We ran TPSS on ordered Mg₀.₂Cd₀.₄Zn₀.₄O in #5 (remark: doubtful: it includes the strain energy of another functional's geometry) and found that its energy relative to the I-4m2 order is -1.931 meV/atom. We ran DFT (r2SCAN) on MgLa2Cu3Al4 in P-4m2 (-1.2% biaxial strain in the (100) plane) and found that its lattice constant c is 10.58 Å, its density is 5.093 g/cm³, its mean distance to the nearest neighbour is 2.653 Å, its shortest distance from Al to its first shell of neighbours is 2.427 Å, its longest distance from Al to its first shell of neighbours is 2.684 Å and its strain normal to the (100) plane is 0.986 %. We ran HSE12s on Sr₂GeO₂S₂ in #12 and found that its computed smallest direct gap is 3.525 eV. When Ta₂CoB₂ in #71 is calculated with DFT (LDA) (remark: doubtful: it includes the strain energy of another functional's geometry), the energy of formation is -0.74 eV/atom. When ordered Cd₀.₇₅Mg₀.₁₂₅Zn₀.₁₂₅S₀.₇₅Se₀.₂₅ in #42 (+2.4% biaxial strain in the (010) plane) is calculated with hybrid DFT (HSE06), the computed band gap is 1.90 eV. We ran hybrid DFT (HSE06) on Pb₃Si₃N₈ in #174 and found that its mean electron mass is 0.28 m_e. We ran r²SCAN+D3(BJ) on copper peroxide in #136 and found that its density of states within about 0.2 eV of the Fermi level is 0.656 states/eV per atom and its energy relative to the Cmcm structure is -94.18 meV/atom. When Sr₃In₂O₆ in #139 is calculated with LAK, the hole mass (harmonic mean over directions) is 0.903 m_e. When C₁₀H₈Br₂Cl₂Sb₂Pt in #2 is calculated with rVV10, the energy of formation is -0.01 eV/atom. When dimolybdenum carbide in #162 is calculated with GAM, the volume is 12.2 Å³/atom. When NbW in #129 is calculated with vdW-DF3-opt2, the density of states within about 0.4 eV of the Fermi level is 0.658 states/eV per atom. When Ga5AlP2Sb4 in C2 (-1.6% biaxial strain in the (001) plane) is calculated with hybrid DFT (HSE06), the computed smallest direct gap is 1.277 eV.